When ordered LiMg0.5Zn0.5H3 [R3] is calculated with N12, the low-frequency dielectric constant is 15.

When Sc2ZrN3 [Immm] (uniaxial strain ∥ [010]: -0.5%) is calculated with DFT (LDA), the average DOS within approximately ±0.2 eV of the Fermi level is 0.180 states/eV per atom, the strain energy E_s is 0.411 meV per atom and the longitudinal stress in uniaxial tension (+) or compression (−) is -2.487 GPa.

We ran rVV10 on Pd3TeS2Se3 [P3m1] and found that its elastic stiffness coefficient c33 is 65.83 GPa, its elastic stiffness coefficient c44 is 17.00 GPa and its polycrystalline Poisson's ratio ν (Hill average) is 0.334.

We ran DFT-r2SCAN on BaPdTe2 [I-4m2] and found that its average DOS within approximately ±0.2 eV of the Fermi level is 0.396 states/eV per atom, its average electron speed at the Fermi level is 4.794 10⁵ m/s, its arithmetic mean of the Voigt and Reuss shear moduli is 20.75 GPa, its VRH Young's modulus is 54.84 GPa, its elastic stiffness coefficient c11 is 85.47 GPa and its elastic stiffness coefficient c12 is 32.68 GPa.